First-principles data

## HI* dissociation to H* and I* on the Si/Ti-terminated Ti$_{5}$Si$_{3}$(0001) surface
rev-vdW-DF2 results
remark: the program warned about an electronic state; the saddle is mainly another motion than the bond's breaking
TS I···H distance (bond cleavage): 1.74 Å
abs(ν$_{imag}$) at the TS, rigid slab: 114 1/cm
q$_{Bader}$(ads) at the TS: -0.24 e
change in forward activation energy on including zero-point energy: -0.01 eV

## reaction HI* → H* + I* on Ru(0001) precovered with 1.3 cod per nm², 1.59 nm² cell, cod: 1,5-cyclooctadiene
rev-vdW-DF2 results
remark: the saddle is mainly another motion than the bond's breaking
TS I···H distance (bond cleavage): 1.69 Å
abs(ν$_{imag}$) at the TS, rigid slab: 150 1/cm
q$_{Bader}$(ads) at the TS: 0.05 e
change in forward activation energy on including zero-point energy: -0.01 eV

## HI* + O* → OH* + I* step on the Si-terminated (110) facet of Mo$_{5}$Si$_{3}$
rev-vdW-DF2 results
TS I···H distance (bond cleavage): 1.77 Å
length of the forming H-O bond in the transition state: 1.73 Å
abs(ν$_{imag}$) at the TS, rigid slab: 292 1/cm
q$_{Bader}$(ads) at the TS: -1.24 e
change in forward activation energy on including zero-point energy: -0.03 eV